First-principles data

Within LDA, TiNbN2 (P2/m, No. 10) (+1.6% biaxial strain in the (001) plane) is found to have a unit cell dimension a of 5.345 Å, a unit cell dimension b of 3.053 Å, a lattice parameter c of 7.269 Å, a crystal density of 7.088 g/cm3, an average nearest-neighbor distance ⟨dNN⟩ of 2.120 Å and a smallest first-neighbour distance of titanium of 2.089 Å.